Computed values

## indium antimonide in #71, (100) in-plane biaxial strain of -0.5%
DFT (PBEsol) results
computed band gap Eg: 0.00 eV
experiment: unstrained InSb (sphalerite, F-43m): band gap 0.17 eV (300 K, direct)

## InSb3Se6, 2D sheet
PBEsol+D3(BJ) results
computed band gap Eg: 0.52 eV

## HfMoN2 in #164, P-3m1 site ordering, fraction of unlike pairs = 25%
WC results
computed band gap Eg: 0.00 eV

## BiIn3O6 in R3, +2% biaxial strain in the (11-20) plane
HSE06@PBE results
computed band gap Eg: 2.75 eV